Simulation summary

PBEsol predicts that MgBiAsO<sub>4</sub> [Cm, no. 8] (remark: doubtful: the cell and its end members may not have kept one structure) has an enthalpy of mixing ΔH<sub>mix</sub> from the C2/m end members MgBi<sub>2</sub>O<sub>4</sub> and MgAs<sub>2</sub>O<sub>4</sub> of 23.62 meV/atom.